Simulation summary

When a Ti3VO6(10-14) slab (space group R3) is calculated with r²SCAN, the E_surf is 1.50 J/m². When the (110) surface of Sr2ZrSiO6 (space group Fm-3m) is calculated with r²SCAN, the E_surf is 1.53 J/m². When Mg2Sc2Zr6C3N7 (space group Pmmm) is calculated with r²SCAN, the crystal density is 5.67 g/cc, the decomposition energy ΔEd (compound minus competing phases) is 20 meV atom⁻¹, the atomization energy per atom is 6.68 eV atom⁻¹ and the DOS(EF) is 0.07 per eV per atom. We ran r2SCAN+rVV10 on Ti6PdZn (space group Pm-3) and found that its bulk modulus B0 is 130 GPa. We ran r2SCAN+U on LiNiTi(PO4)2 (space group P21/m) and found that its magnetic moment per atom is 0.00 Bohr magnetons per atom. When copper dissolved at low concentration in Zr3SiN (space group Cmcm) is calculated with r²SCAN, the Cu solution energy E_sol is -0.17 eV, the enthalpy of dissolution per Cu atom at saturation is 0.31 eV, the misfit volume of Cu is 0.9 Å^3 and the excess of the dissolution enthalpy at saturation over its element-referenced value is 0.49 eV. When Ca3BiI3 (space group Pmmm) is calculated with DD-RSH-CAM with spin-orbit coupling, the computed DD-RSH-CAM minimum direct gap minus fundamental gap is 0.03 eV. When cesium tin fluoride (space group R3m) is calculated with DD-RSH-CAM with spin-orbit coupling, the computed band-gap energy is 5.96 eV.